{"formula": "Cu2Te", "sg": "#44", "xc": "DFT-r2SCAN", "remark": "doubtful: it includes the strain energy of another functional's geometry", "formation energy per atom [eV atom⁻¹]": 0.08, "measured": "Cu2Te (phase not stated): formation enthalpy = -10 kcal/mol (298 K)"}
{"formula": "Ga2AlSb3", "sg": "#119", "xc": "DFT-PBE", "θD from elastic constants [K]": 258.7}